DFT results

formula & system & functional & remark & infrared intensity (per cell, field normal to the surface) [km/mol] \\
\hline
Si(001)(2×1)-Cl & band of the rock of GeH3 bonded to Ge (2 modes per cell) at the reacting site after the step GeH4(g) + Cl* → GeH3* + HCl(g) (at a surface Ge atom next to Si), 2.4 nm² supercell & rev-vdW-DF2 & not checked against measurements; the product may have lower forms & 0.1 \\